[PBEsol] monoclinic LiAgGa2 intermetallic (#10): ΔEf = -0.19 eV per atom
[PBE] CdZnSn2O6 (R3) (remark: doubtful: it includes the strain energy of another functional's geometry): ΔEf = -1.44 eV per atom
[MS2] trigonal chromium molybdenum carbide (CrMoC) (#156) (remark: doubtful: it includes the strain energy of another functional's geometry): ΔEf = 0.12 eV per atom
[PBEsol] MnZnO2 (P-6m2) (remark: not the ground state): ΔEf = -1.30 eV per atom